First-principles data

GGA-PBE gives arsenolamprite (As) a density of 5.01 g/cm³, an energy above competing phases of 16 meV/atom, a cohesive energy of 2.95 eV/atom and a states at Fermi level of 0.01 per eV per atom. In experiments on it, the density is 5.577 g/cm³ (arsenolamprite, X-ray density). In experiments on As (R-3m), the cohesive energy is 3 eV per atom (sublimation energy).
r²SCAN gives TaCo₂ [I4/mmm, #139] a calculated band gap of 0.0 eV.
GGA-PBE gives AgNiF₆ [P1̄, #2] a largest atomic moment of 0.44 μB, a magnetisation of 0.11 T, a size of the spin polarisation at Fermi level of 99 % and a lead of parallel spins over the best other order of 2 meV per magnetic atom.
r²SCAN gives Th3P4-type Zr₃N₄ a density of 7.03 g/cm³, an energy above competing phases of 61 meV/atom and a cohesive energy of 6.92 eV/atom. Measurements on it find a density of 7.15 g/cm³ (cubic (c-Zr3N4)).
G₀W₀@r2SCAN, before the exciton predicts that Al2Mo3O12 [R-3c] has a calculated band gap by G0W0, before the exciton of 6.58 eV.
GGA-PBEsol gives SrNi₂GeP [P4/nmm, #129] a density of 6.31 g/cm³ and a states at Fermi level of 0.67 per eV per atom.
HSE predicts that Cd₂(OH)₃F [Imm2, #44] has a calculated least direct gap of 3.61 eV.
PET-MAD predicts that Ti₃Pt₃Al₂ [P6₃/mcm, #193] (temperature: 1200) has a mean linear thermal expansion from 300 K to 1200 K in dynamics under a universal potential of 11.6 10⁻⁶/K and a largest less least expansion among the cell's axes, from 300 K to 1200 K, in dynamics under a universal potential of 8.6 10⁻⁶/K.